compound; symmetry; system; method; result
YInO3; P63cm; Mo substituting for In, 1 in 6; r2SCAN+D3(BJ); net spin moment of the cell 1 μB
Ir5Rh4; No. 71; -; PBEsol; bulk modulus 347 GPa
titanium dichloride; No. 42; atomically thin sheet, layer count 3; HSE06+D3; electron affinity 3.10 eV
In2Ga2P3Sb; No. 6; Se_Sb center, site fraction 1/4; PET-OMAD-S (machine-learned potential); substitution energy -1.42 eV